Within r²SCAN molecular dynamics, one impact of a neutral 5 eV O atom on uncovered (1̄11) face of HfO₂ in the monoclinic phase (incident along the normal, on a line that passes 0.80 Å from O 1.2 Å below the top and 1.59 Å from Hf 1.2 Å below the top, slab at 0 K) (remark: one trajectory, not a mean) is found to have a maximum depth d_max of O below the topmost host atom (negative above it) of 0.93 Å, a distance of closest approach between the projectile and any Hf atom of 1.69 Å and a distance of closest approach between the projectile and any O atom of 1.22 Å.